Relaxed structures from a DFT study of Se on Ge's site at the Lomer edge dislocation in Ge (Fd-3m)

They can include metastable forms and reference structures, such as a clean host or a free molecule. Learned potentials proposed many of the starting structures, and made any amorphous part.

The defect in the dipole's cell (Ge559Se), relaxed in r2SCAN:
560
Lattice="19.962 -20.1924 -2.0262 19.9653 20.1924 1.9898 0 0 16.0607" pbc="T T T"
Ge 20.04 -18.035 -0.019
Ge 18.159 -16.552 -0.019
Ge 22.146 -16.591 -0.021
Ge 20.488 -12.27 -0.019
Ge 24.501 -12.27 -0.023
Ge 16.587 -12.209 -0.015
Ge 12.652 -12.095 -0.014
Ge 10.644 -10.764 -0.011
Ge 14.657 -10.769 -0.014
Ge 18.561 -10.788 -0.016
Ge 22.499 -10.819 -0.022
Ge 26.571 -10.847 -0.025
Ge 8.653 -6.77 -0.008
Ge 12.648 -6.771 -0.012
Ge 16.526 -6.606 -0.014
Ge 20.41 -6.476 -0.019
Ge 24.449 -6.442 -0.023
Ge 28.585 -6.308 -0.027
Ge 32.678 -6.325 -0.029
Ge 10.65 -5.473 -0.01
Ge 6.789 -5.262 -0.008
Ge 14.513 -5.264 -0.012
Ge 18.363 -5.053 -0.016
Ge 22.358 -5.02 -0.02
Ge 26.428 -4.95 -0.025
Ge 34.827 -4.96 -0.032
Ge 30.649 -4.788 -0.028
Ge 9.402 -1.309 -0.009
Ge 11.894 -1.311 -0.01
Ge 5.638 -0.819 -0.004
Ge 15.65 -0.818 -0.015
Ge 27.837 -0.79 -0.026
Ge 1.605 -0.743 -0.002
Ge 19.674 -0.732 -0.017
Ge 37.491 -0.692 -0.036
Ge 23.666 -0.634 -0.02
Ge 33.381 -0.564 -0.033
Ge 28.806 2.523 1.935
Ge 19.682 -19.443 1.99
Ge 22.331 -15.156 1.987
Ge 18.35 -15.133 1.989
Ge 20.389 -13.698 1.988
Ge 24.421 -13.737 1.984
Ge 16.512 -13.582 1.992
Ge 10.647 -9.428 1.997
Ge 14.663 -9.427 1.993
Ge 18.567 -9.391 1.991
Ge 22.506 -9.363 1.984
Ge 26.578 -9.342 1.982
Ge 30.616 -9.341 1.98
Ge 8.636 -8.101 1.999
Ge 12.66 -8.103 1.996
Ge 16.589 -7.979 1.993
Ge 20.498 -7.909 1.987
Ge 24.51 -7.915 1.982
Ge 28.595 -7.83 1.98
Ge 10.652 -4.172 1.998
Ge 6.877 -3.901 2
Ge 14.429 -3.902 1.996
Ge 18.187 -3.633 1.989
Ge 22.209 -3.548 1.962
Ge 26.363 -3.498 1.995
Ge 34.968 -3.497 1.976
Ge 30.692 -3.308 2.027
Ge 8.879 -2.598 1.998
Ge 12.425 -2.598 1.998
Ge 5.198 -2.217 2.003
Ge 16.106 -2.215 1.992
Ge 20.066 -2.142 1.986
Ge 24.166 -2.07 1.986
Ge 28.407 -2.055 1.97
Ge 37.157 -2.112 1.972
Ge 33.002 -1.984 1.979
Ge 8.271 1.972 2.002
Ge 13.005 1.972 1.996
Ge 4.102 2.114 2.005
Ge 17.159 2.121 1.994
Ge 21.145 2.182 2.006
Ge 36.048 2.218 1.972
Ge 32.362 2.592 1.968
Ge 10.636 3.241 1.999
Ge 6.299 3.497 2.001
Ge 14.968 3.502 1.997
Ge 19.056 3.626 1.996
Ge 22.937 3.76 2.024
Ge 26.837 3.897 1.965
Ge 34.366 3.9 1.974
Ge 30.559 4.136 1.964
Ge 8.621 7.827 2
Ge 12.67 7.825 1.998
Ge 16.749 7.926 1.995
Ge 20.749 7.951 1.995
Ge 24.664 7.993 1.987
Ge 28.595 8.106 1.981
Ge 10.648 9.332 1.998
Ge 14.683 9.343 1.996
Ge 18.741 9.39 1.994
Ge 22.691 9.411 1.987
Ge 26.593 9.432 1.984
Ge 24.742 13.588 1.984
Ge 16.836 13.742 1.994
Ge 20.866 13.706 1.99
Ge 22.905 15.139 1.987
Ge 18.926 15.162 1.99
Ge 24.986 2.403 2.122
Ge 27.881 -0.6 3.944
Ge 20.045 -18.034 3.997
Ge 22.15 -16.59 3.994
Ge 18.167 -16.55 3.997
Ge 20.488 -12.269 3.995
Ge 24.5 -12.269 3.991
Ge 16.587 -12.21 3.999
Ge 12.651 -12.1 3.996
Ge 10.644 -10.767 4.003
Ge 14.656 -10.772 3.998
Ge 18.56 -10.789 3.998
Ge 22.499 -10.817 3.992
Ge 26.57 -10.847 3.989
Ge 8.653 -6.771 4.007
Ge 12.648 -6.772 4.004
Ge 16.526 -6.607 4.001
Ge 20.416 -6.467 3.985
Ge 24.442 -6.45 3.991
Ge 28.581 -6.323 3.995
Ge 32.691 -6.347 4.006
Ge 10.65 -5.474 4.005
Ge 6.79 -5.262 4.007
Ge 14.513 -5.265 4.003
Ge 18.363 -5.052 3.997
Ge 22.365 -5.003 3.979
Ge 26.422 -4.968 3.994
Ge 34.826 -4.96 3.984
Ge 30.66 -4.832 4.009
Ge 9.402 -1.309 4.005
Ge 11.894 -1.311 4.005
Ge 5.638 -0.819 4.011
Ge 15.652 -0.82 4
Ge 1.605 -0.743 4.013
Ge 19.683 -0.742 3.997
Ge 23.722 -0.689 3.999
Ge 37.492 -0.691 3.979
Ge 33.388 -0.557 3.983
Ge 7.866 0.556 4.009
Ge 13.423 0.558 4.002
Ge 3.761 0.696 4.013
Ge 17.524 0.701 3.998
Ge 21.56 0.76 3.998
Ge 25.606 0.808 3.974
Ge 35.613 0.822 3.981
Ge 29.356 1.308 3.986
Ge 31.85 1.31 3.981
Ge 10.641 4.776 4.007
Ge 6.433 4.959 4.009
Ge 14.847 4.962 4.005
Ge 18.902 5.052 4.007
Ge 22.85 5.127 4.041
Ge 26.743 5.261 3.984
Ge 34.466 5.263 3.982
Ge 30.593 5.45 3.972
Ge 8.59 6.308 4.007
Ge 12.691 6.309 4.006
Ge 16.814 6.463 4.005
Ge 20.819 6.541 4.016
Ge 24.734 6.617 3.991
Ge 28.609 6.77 3.985
Ge 32.591 6.757 3.977
Ge 14.692 10.843 4.005
Ge 18.754 10.835 4.004
Ge 22.697 10.804 3.995
Ge 26.596 10.771 3.992
Ge 24.672 12.218 3.992
Ge 16.754 12.279 4.003
Ge 20.768 12.28 3.997
Ge 12.684 12.353 4.007
Ge 19.111 16.596 3.998
Ge 23.09 16.556 3.995
Ge 21.212 18.04 3.995
Ge 19.683 -19.442 6.005
Ge 22.332 -15.155 6.002
Ge 18.353 -15.131 6.005
Ge 20.392 -13.696 6.003
Ge 24.422 -13.737 5.999
Ge 16.518 -13.579 6.01
Ge 10.647 -9.432 6.012
Ge 14.66 -9.432 6.009
Ge 18.568 -9.388 6.002
Ge 22.502 -9.365 6
Ge 26.574 -9.345 5.999
Ge 30.616 -9.343 5.998
Ge 8.637 -8.102 6.014
Ge 12.659 -8.105 6.01
Ge 16.586 -7.982 6.008
Ge 20.499 -7.903 5.996
Ge 24.504 -7.918 5.999
Ge 28.59 -7.835 6
Ge 10.649 -4.173 6.013
Ge 6.875 -3.901 6.015
Ge 14.424 -3.904 6.011
Ge 18.176 -3.637 6.005
Ge 22.163 -3.591 6.001
Ge 26.282 -3.502 5.996
Ge 34.954 -3.495 5.99
Ge 30.624 -3.259 5.99
Ge 8.877 -2.597 6.013
Ge 12.421 -2.599 6.013
Ge 5.196 -2.217 6.019
Ge 16.1 -2.217 6.008
Ge 20.053 -2.15 6.005
Ge 24.084 -2.11 6.006
Ge 37.149 -2.109 5.987
Ge 28.247 -1.978 5.987
Ge 32.981 -1.974 5.99
Ge 8.274 1.972 6.017
Ge 13.014 1.972 6.01
Ge 4.104 2.114 6.021
Ge 17.183 2.116 6.007
Ge 21.201 2.164 6.006
Ge 25.158 2.231 5.988
Ge 36.059 2.22 5.989
Ge 28.833 2.592 5.995
Ge 32.379 2.596 5.991
Ge 10.642 3.24 6.013
Ge 6.301 3.497 6.016
Ge 14.983 3.497 6.01
Ge 19.095 3.608 6.006
Ge 23.074 3.652 6.003
Ge 26.838 3.909 5.997
Ge 34.381 3.905 5.992
Ge 30.604 4.168 5.993
Ge 8.62 7.827 6.015
Ge 12.671 7.826 6.014
Ge 16.75 7.926 6.013
Ge 20.75 7.951 6.02
Ge 24.67 7.989 5.999
Ge 28.596 8.101 5.995
Ge 10.647 9.332 6.015
Ge 14.683 9.343 6.014
Ge 18.741 9.391 6.016
Ge 22.696 9.408 6.002
Ge 26.596 9.431 5.999
Ge 24.743 13.589 5.999
Ge 16.834 13.746 6.009
Ge 20.867 13.707 6.006
Ge 22.906 15.139 6.002
Ge 18.926 15.162 6.006
Ge 20.046 -18.034 8.013
Ge 22.15 -16.589 8.009
Ge 18.167 -16.549 8.012
Ge 20.488 -12.269 8.012
Ge 24.499 -12.27 8.007
Ge 16.591 -12.205 8.017
Ge 12.653 -12.099 8.025
Ge 10.645 -10.767 8.022
Ge 14.657 -10.77 8.02
Ge 18.565 -10.781 8.015
Ge 22.497 -10.818 8.009
Ge 26.568 -10.85 8.005
Ge 8.652 -6.771 8.022
Ge 12.645 -6.773 8.018
Ge 16.521 -6.609 8.016
Ge 20.4 -6.484 8.011
Ge 24.432 -6.452 8.007
Ge 28.565 -6.312 8.004
Ge 32.669 -6.318 8.001
Ge 10.648 -5.474 8.02
Ge 6.788 -5.262 8.022
Ge 14.509 -5.266 8.018
Ge 18.357 -5.055 8.013
Ge 22.342 -5.028 8.011
Ge 26.405 -4.959 8.006
Ge 34.818 -4.955 7.999
Ge 30.617 -4.783 8.002
Ge 9.402 -1.309 8.021
Ge 11.894 -1.311 8.02
Ge 5.638 -0.819 8.027
Ge 15.654 -0.819 8.015
Ge 1.605 -0.744 8.028
Ge 19.688 -0.743 8.014
Ge 23.732 -0.688 8.01
Ge 37.493 -0.691 7.995
Ge 27.841 -0.569 8.006
Ge 33.388 -0.558 7.998
Ge 7.866 0.556 8.024
Ge 13.425 0.557 8.017
Ge 3.761 0.696 8.028
Ge 17.529 0.698 8.014
Ge 21.572 0.752 8.01
Ge 25.611 0.823 8.008
Ge 35.615 0.823 7.996
Ge 29.363 1.305 8.002
Ge 31.856 1.311 8.001
Ge 10.644 4.775 8.021
Ge 6.434 4.959 8.024
Ge 14.854 4.958 8.017
Ge 18.918 5.04 8.011
Ge 22.899 5.07 8.01
Ge 26.747 5.271 8.004
Ge 34.472 5.266 8.001
Ge 30.608 5.469 8.002
Ge 8.592 6.307 8.022
Ge 12.695 6.305 8.019
Ge 16.828 6.453 8.014
Ge 20.855 6.503 8.012
Ge 24.737 6.617 8.006
Ge 28.614 6.773 8.004
Ge 32.604 6.77 8
Ge 14.696 10.835 8.027
Ge 18.748 10.845 8.015
Ge 22.701 10.802 8.009
Ge 26.598 10.771 8.006
Ge 24.674 12.219 8.007
Ge 12.69 12.342 8.032
Ge 16.749 12.284 8.017
Ge 20.769 12.279 8.012
Ge 19.104 16.597 8.013
Ge 23.087 16.557 8.01
Ge 21.209 18.041 8.01
Ge 19.682 -19.443 10.02
Ge 22.33 -15.156 10.018
Ge 18.35 -15.133 10.022
Ge 20.389 -13.697 10.02
Ge 24.421 -13.737 10.015
Ge 16.514 -13.58 10.024
Ge 10.648 -9.427 10.028
Ge 14.664 -9.426 10.026
Ge 18.569 -9.386 10.027
Ge 22.503 -9.365 10.017
Ge 26.574 -9.345 10.012
Ge 30.617 -9.344 10.006
Ge 8.636 -8.101 10.03
Ge 12.66 -8.102 10.027
Ge 16.589 -7.978 10.026
Ge 20.5 -7.902 10.028
Ge 24.505 -7.918 10.016
Ge 28.591 -7.836 10.007
Ge 10.649 -4.173 10.028
Ge 6.875 -3.901 10.03
Ge 14.424 -3.904 10.026
Ge 18.176 -3.637 10.021
Ge 22.164 -3.592 10.019
Ge 26.282 -3.502 10.016
Ge 34.953 -3.494 10.007
Ge 30.625 -3.26 10.013
Ge 8.877 -2.597 10.029
Ge 12.421 -2.599 10.028
Ge 5.196 -2.217 10.034
Ge 16.1 -2.217 10.023
Ge 20.053 -2.151 10.022
Ge 24.084 -2.11 10.014
Ge 37.15 -2.109 10.002
Ge 28.248 -1.978 10.023
Ge 32.98 -1.974 10.007
Ge 8.274 1.972 10.032
Ge 13.013 1.972 10.025
Ge 4.104 2.114 10.036
Ge 17.182 2.116 10.02
Ge 21.2 2.165 10.014
Ge 25.158 2.231 10.029
Ge 36.06 2.22 10.005
Ge 28.833 2.591 10.009
Ge 32.379 2.596 10.013
Ge 10.641 3.24 10.028
Ge 6.301 3.497 10.032
Ge 14.983 3.497 10.025
Ge 19.093 3.609 10.02
Ge 23.074 3.652 10.017
Ge 26.838 3.909 10.011
Ge 34.381 3.904 10.009
Ge 30.604 4.168 10.011
Ge 8.62 7.824 10.03
Ge 12.673 7.822 10.026
Ge 16.758 7.916 10.02
Ge 20.751 7.951 10.002
Ge 24.672 7.988 10.014
Ge 28.597 8.101 10.014
Ge 10.648 9.327 10.028
Ge 14.694 9.328 10.024
Ge 18.743 9.389 10.013
Ge 22.697 9.407 10.015
Ge 26.597 9.431 10.013
Ge 24.741 13.589 10.014
Ge 16.829 13.747 10.024
Ge 20.864 13.708 10.019
Ge 22.904 15.139 10.017
Ge 18.922 15.163 10.02
Ge 20.04 -18.035 12.028
Ge 18.159 -16.552 12.028
Ge 22.146 -16.59 12.025
Ge 20.488 -12.269 12.028
Ge 24.5 -12.269 12.023
Ge 16.587 -12.209 12.032
Ge 12.652 -12.095 12.035
Ge 10.644 -10.764 12.036
Ge 14.657 -10.769 12.033
Ge 18.561 -10.788 12.031
Ge 22.499 -10.817 12.025
Ge 26.57 -10.847 12.021
Ge 8.653 -6.771 12.038
Ge 12.648 -6.77 12.034
Ge 16.527 -6.605 12.034
Ge 20.417 -6.466 12.039
Ge 24.442 -6.45 12.024
Ge 28.582 -6.323 12.012
Ge 32.692 -6.349 11.996
Ge 10.65 -5.473 12.036
Ge 6.789 -5.262 12.038
Ge 14.513 -5.263 12.034
Ge 18.364 -5.051 12.032
Ge 22.365 -5.002 12.043
Ge 26.422 -4.969 12.018
Ge 34.827 -4.962 12.01
Ge 30.661 -4.833 11.994
Ge 9.402 -1.309 12.037
Ge 11.894 -1.311 12.035
Ge 5.638 -0.819 12.042
Ge 15.652 -0.82 12.03
Ge 1.605 -0.744 12.043
Ge 19.683 -0.742 12.03
Ge 23.721 -0.688 12.019
Ge 37.492 -0.691 12.01
Ge 33.387 -0.557 12.014
Ge 7.866 0.556 12.039
Ge 13.422 0.558 12.033
Ge 3.761 0.696 12.043
Ge 17.523 0.7 12.029
Ge 21.559 0.76 12.022
Ge 25.608 0.806 12.041
Ge 35.613 0.822 12.011
Ge 29.357 1.308 12.019
Ge 31.85 1.311 12.022
Ge 10.641 4.775 12.036
Ge 6.432 4.959 12.04
Ge 14.848 4.961 12.031
Ge 18.904 5.049 12.021
Ge 22.851 5.126 11.979
Ge 26.743 5.26 12.025
Ge 34.468 5.265 12.017
Ge 30.594 5.45 12.032
Ge 8.59 6.307 12.037
Ge 12.691 6.307 12.034
Ge 16.818 6.459 12.03
Ge 20.82 6.541 12.008
Ge 24.735 6.617 12.022
Ge 28.61 6.77 12.024
Ge 32.591 6.758 12.023
Ge 14.697 10.833 12.023
Ge 18.754 10.834 12.025
Ge 22.698 10.803 12.021
Ge 26.596 10.771 12.02
Ge 24.672 12.218 12.021
Ge 12.691 12.341 12.022
Ge 16.754 12.277 12.028
Ge 20.768 12.28 12.025
Ge 19.104 16.596 12.029
Ge 23.087 16.556 12.026
Ge 21.209 18.041 12.026
Ge 27.882 -0.602 12.067
Ge 24.988 2.401 13.894
Ge 19.68 -19.444 14.035
Ge 22.33 -15.156 14.033
Ge 18.349 -15.133 14.036
Ge 20.389 -13.698 14.034
Ge 24.421 -13.737 14.03
Ge 16.513 -13.581 14.039
Ge 10.647 -9.427 14.043
Ge 14.663 -9.427 14.04
Ge 18.567 -9.391 14.038
Ge 22.506 -9.363 14.033
Ge 26.578 -9.342 14.029
Ge 30.616 -9.341 14.025
Ge 8.635 -8.101 14.045
Ge 12.66 -8.102 14.041
Ge 16.589 -7.979 14.04
Ge 20.498 -7.909 14.037
Ge 24.51 -7.915 14.032
Ge 28.595 -7.83 14.027
Ge 10.652 -4.172 14.043
Ge 6.876 -3.901 14.045
Ge 14.43 -3.901 14.042
Ge 18.188 -3.632 14.038
Ge 26.363 -3.497 14.016
Ge 34.97 -3.501 14.019
Ge 30.695 -3.311 13.976
Ge 8.879 -2.598 14.044
Ge 12.425 -2.598 14.043
Ge 5.198 -2.217 14.049
Ge 16.106 -2.214 14.039
Ge 20.066 -2.141 14.041
Ge 24.166 -2.069 14.033
Ge 28.409 -2.057 14.041
Ge 37.158 -2.113 14.016
Ge 33.003 -1.987 14.017
Ge 8.271 1.972 14.047
Ge 13.005 1.972 14.04
Ge 17.16 2.12 14.033
Ge 21.147 2.181 14.016
Ge 36.049 2.218 14.021
Ge 32.364 2.593 14.035
Ge 10.637 3.24 14.044
Ge 6.299 3.497 14.047
Ge 14.969 3.501 14.039
Ge 19.059 3.623 14.032
Ge 22.94 3.759 13.997
Ge 26.839 3.897 14.044
Ge 34.368 3.902 14.024
Ge 30.56 4.136 14.04
Ge 8.62 7.827 14.045
Ge 12.67 7.826 14.041
Ge 16.749 7.926 14.037
Ge 20.749 7.95 14.027
Ge 24.664 7.993 14.026
Ge 28.595 8.106 14.028
Ge 10.646 9.332 14.043
Ge 14.682 9.343 14.039
Ge 18.741 9.389 14.035
Ge 22.691 9.411 14.029
Ge 26.594 9.432 14.028
Ge 24.742 13.589 14.029
Ge 16.837 13.741 14.036
Ge 20.866 13.706 14.034
Ge 22.905 15.139 14.032
Ge 18.926 15.162 14.035
Ge 22.209 -3.548 14.059
Ge 4.102 2.114 14.051
Ge 28.807 2.523 14.069
Ge 13.42 0.559 16.048
Ge 17.516 0.71 16.044
Ge 21.518 0.809 16.042
Ge 35.607 0.815 16.026
Ge 29.326 1.137 16.033
Se 25.364 1.167 16.04
Ge 31.83 1.289 16.031
Ge 14.844 4.962 16.048
Ge 18.899 5.052 16.043
Ge 22.852 5.126 16.04
Ge 26.734 5.278 16.035
Ge 34.466 5.265 16.03
Ge 30.596 5.459 16.032
Ge 12.689 6.309 16.05
Ge 16.812 6.464 16.047
Ge 20.819 6.538 16.042
Ge 24.727 6.628 16.037
Ge 28.61 6.775 16.035
Ge 32.594 6.762 16.031
Ge 14.691 10.842 16.048
Ge 18.752 10.836 16.044
Ge 22.697 10.803 16.038
Ge 26.595 10.771 16.036
Ge 24.671 12.219 16.037
Ge 16.753 12.279 16.046
Ge 20.767 12.28 16.041
Ge 12.684 12.353 16.048
Ge 19.111 16.595 16.044
Ge 23.09 16.556 16.041
Ge 21.212 18.04 16.041
Ge 7.866 0.556 16.055
Ge 3.761 0.695 16.058
Ge 10.64 4.776 16.051
Ge 6.432 4.959 16.055
Ge 8.589 6.309 16.053
